First-principles data

## H-terminated Ge(100)-(2×1) (one H per dimer atom), band of the antisymmetric C-H stretch of CH3 bonded to N (6 modes per cell) at the reacting site after the step Ge-H* + Hf(NEtMe)4 → Ge-Hf(NEtMe)3* + HNEtMe, 1.3 nm² cell
r2SCAN+rVV10 results
remark: not checked against measurements; the product may have lower forms
infrared intensity (per cell, field normal to the surface): 24 km/mol